* C15 CaPt$_{2}$ [Fd-3m]: RPBE (remark: −1.32 eV on another face) RPBE adsorption energy difference ΔE_H − ΔE_CH$_{3}$ -0.82 eV